non-crystalline TiO₂, one Ar atom, bottleneck geometry for a single cell: centre to nearest atom of the empty glass 1.16 Å, shortest guest–glass separation Ar···Ti 2.50 Å
functional: r2SCAN+rVV10
remark: a learned potential made the glass; bonds of the glass change; the gas only turns or shifts at the saddle; the barrier is only a lower bound for its path; a lower path may be missing
hop distance over the barrier: 0.5 Å
maximum net displacement of a glass atom in the jump over the barrier: 0.8 Å
ETS − E(shallower site) for that single hop at coarser settings: 0.04 eV
single-hop migration barrier from the deeper site (coarser settings): 0.11 eV

non-crystalline Si₄O₅N₂, one Kr atom, at the bottleneck of one simulation cell, within a ring of 6 Si, 1 N and 5 O, centered 1.96 Å from the nearest atom of the unperturbed glass, shortest contact Kr···O 2.61 Å
functional: r2SCAN+rVV10
remark: a learned potential made the glass
hop distance over the barrier: 7.7 Å
maximum net displacement of a glass atom in the jump over the barrier: 0.3 Å
ETS − E(shallower site) for that single hop at coarser settings: 2.67 eV
single-hop migration barrier from the deeper site (coarser settings): 3.31 eV